First-principles data

| Formula | Symmetry | System | Theory | Remark | Result |
|---|---|---|---|---|---|
| trigonal Y2CdGa3Ge | P-3m1, no. 164 | (01-15) surface plane | RPBE | - | Ead of O using RPBE -1.84 eV |
| tetragonal La3Bi2Ni2O4 | I4/mmm, no. 139 | (102) surface plane | RPBE | relaxed again to a c axis 6% longer than its try's | Ead of O using RPBE 0.43 eV; CO adsorption energy using the revised PBE functional of Hammer, Hansen and Nørskov -0.78 eV; E_ads(O) − E_ads(CO) (RPBE) 1.20 eV |
| monoclinic V6Cu7Al | C2/m, no. 12 | (001) surface plane | RPBE | - | Ead of O using RPBE -0.19 eV; CO adsorption energy using the revised PBE functional of Hammer, Hansen and Nørskov -0.72 eV; E_ads(O) − E_ads(CO) (RPBE) 0.53 eV |
| tetragonal Hg2GeSiAs4 | I-4, no. 82 | (110) surface plane | RPBE | relaxed again to a volume 9% larger than its try's | Ead of O using RPBE -0.03 eV; CO adsorption energy using the revised PBE functional of Hammer, Hansen and Nørskov -0.13 eV; E_ads(O) − E_ads(CO) (RPBE) 0.10 eV |
| monoclinic ordered TaGa2.5Al0.5 | P21, no. 4 | (100) surface plane | RPBE | - | Ead of O using RPBE -0.68 eV |
| trigonal Li6Rh4Pt8Ge3Si3 | P-3m1, no. 164 | (0001) surface plane | RPBE | - | Ead of O using RPBE -0.38 eV; CO adsorption energy using the revised PBE functional of Hammer, Hansen and Nørskov -2.01 eV; E_ads(O) − E_ads(CO) (RPBE) 1.63 eV |
| trigonal Hg2Nb8N7 | P-3m1, no. 164 | (0001) surface plane, slab: large | RPBE | - | Ead of O using RPBE 2.30 eV |
| tetragonal MnCo4Ge6 | I-42m, no. 121 | (112) surface plane | RPBE | - | Ead of O using RPBE 0.43 eV; Ead of N using RPBE 0.24 eV; difference in energy of adsorption (N minus O) at the GGA-RPBE level -0.19 eV |
| cubic MnRhSb | F-43m, no. 216 | (110) surface plane | RPBE | - | Ead of O using RPBE 0.26 eV; CO adsorption energy using the revised PBE functional of Hammer, Hansen and Nørskov -1.43 eV; E_ads(O) − E_ads(CO) (RPBE) 1.69 eV |
| hexagonal YPd2Ga | P63/mmc, no. 194 | (11-20) surface plane | RPBE | - | Ead of O using RPBE -0.76 eV |
| tetragonal TiNi6Pt4ZnAl8 | I4/mmm, no. 139 | (1110) surface plane | RPBE | - | Ead of O using RPBE -0.82 eV |
| trigonal NiPd4Cu | P-3m1, no. 164 | (0001) surface plane, slab: large | RPBE | - | Ead of O using RPBE 1.74 eV; OH adsorption energy using the revised PBE functional of Hammer, Hansen and Nørskov 1.01 eV; E_ads(O) − E_ads(OH) (RPBE) 0.73 eV |
| trigonal Na2TaW5N8 | P3m1, no. 156 | (0001) surface plane | RPBE | - | Ead of O using RPBE -0.33 eV |
| cubic CrIr3 | Pm-3m, no. 221 | (111) surface plane | RPBE | - | Ead of O using RPBE 0.07 eV |
| tetragonal Fe3B2 | P4/mbm, no. 127 | (201) surface plane, slab: large | RPBE | - | Ead of O using RPBE -0.77 eV |
| cubic Ni4Zn3Ge | Im-3m, no. 229 | (110) surface plane | RPBE | - | Ead of O using RPBE 0.59 eV; CO adsorption energy using the revised PBE functional of Hammer, Hansen and Nørskov -1.18 eV; E_ads(O) − E_ads(CO) (RPBE) 1.77 eV |
| FeGa | P4/mmm | (101) surface, slab: large | RPBE | - | Ead of O using RPBE 0.13 eV |
| orthorhombic ThPt3 | Cmcm, no. 63 | (130) surface plane | RPBE | - | Ead of O using RPBE -1.32 eV; CO adsorption energy using the revised PBE functional of Hammer, Hansen and Nørskov -1.25 eV; E_ads(O) − E_ads(CO) (RPBE) -0.07 eV |
| tetragonal Pd8CuAg5Hg2 | P4/mmm, no. 123 | - | RPBE | - | Ead of O using RPBE 1.63 eV; OH adsorption energy using the revised PBE functional of Hammer, Hansen and Nørskov 0.73 eV; E_ads(O) − E_ads(OH) (RPBE) 0.91 eV |
| orthorhombic PtZn2 | Cmmm, no. 65 | (311) surface plane, slab: large | RPBE | - | Ead of O using RPBE 0.55 eV; CO adsorption energy using the revised PBE functional of Hammer, Hansen and Nørskov -0.90 eV; E_ads(O) − E_ads(CO) (RPBE) 1.45 eV |
| LiPd2Al | I4/mmm | (112) surface | RPBE | - | Ead of O using RPBE -0.23 eV; CO adsorption energy using the revised PBE functional of Hammer, Hansen and Nørskov -0.97 eV; E_ads(O) − E_ads(CO) (RPBE) 0.74 eV |
| Mo19Si5B16 | Pmm2 | (001) surface | RPBE | - | Ead of O using RPBE -0.39 eV |
| rhombohedral In2Al2C | R-3m, no. 166 | (0001) surface plane | RPBE | - | Ead of O using RPBE 0.47 eV |
| orthorhombic WRu2Os | Cmcm, no. 63 | slab: large | RPBE | - | Ead of O using RPBE -0.60 eV |
| hexagonal CaLa2Cu6 | P6/mmm, no. 191 | (11-21) surface plane | RPBE | - | Ead of O using RPBE -1.91 eV |
| orthorhombic MoGaAl | Cmcm, no. 63 | - | RPBE | - | Ead of O using RPBE -0.40 eV; CO adsorption energy using the revised PBE functional of Hammer, Hansen and Nørskov -1.74 eV; E_ads(O) − E_ads(CO) (RPBE) 1.34 eV |
| monoclinic Mn3V3O8 | C2/m, no. 12 | (001) surface plane | RPBE | - | Ead of O using RPBE 0.26 eV; CO adsorption energy using the revised PBE functional of Hammer, Hansen and Nørskov -1.20 eV; E_ads(O) − E_ads(CO) (RPBE) 1.46 eV |
| monoclinic Na2PdPtIn | P2/m, no. 10 | (001) surface plane | RPBE | relaxed again to a volume 10% larger than its try's | Ead of O using RPBE 0.59 eV; CO adsorption energy using the revised PBE functional of Hammer, Hansen and Nørskov -1.10 eV; E_ads(O) − E_ads(CO) (RPBE) 1.69 eV |
| Pd2PtSe | Cmcm | (001) surface, slab: large | RPBE | - | Ead of O using RPBE 1.77 eV; OH adsorption energy using the revised PBE functional of Hammer, Hansen and Nørskov 0.81 eV; E_ads(O) − E_ads(OH) (RPBE) 0.95 eV |
| orthorhombic Mn2FeRh2Pd2Pb | Pmmn, no. 59 | (001) surface plane | RPBE | - | Ead of O using RPBE 0.88 eV |
| orthorhombic Co15Ni2Sn | Cmcm, no. 63 | (010) surface plane | RPBE | - | Ead of O using RPBE 1.21 eV |
| orthorhombic GdNiSn2 | Pnma, no. 62 | (100) surface plane | RPBE | - | Ead of O using RPBE -1.68 eV; Ead of C using RPBE 2.45 eV; difference in energy of adsorption (C minus O) at the GGA-RPBE level 4.13 eV |